compound & system & functional & remark & transition level above valence band of amorphous Si3N4 (0/-2) [eV] \\
\hline
interstitial O atom in the vicinity of the SiO$_{2}$/Si$_{3}$N$_{4}$ interface & d = 5.8 Å into a-SiO$_{2}$ (interface 1), coordination 1 O + 1 Si for charge 0 and 2 Si for charge -2 & HISS & one site in one model; the defect moves or rebonds away from this site; its depth differs with its charge; the same calculation in HSE06 missed its lab check & 0.79 \\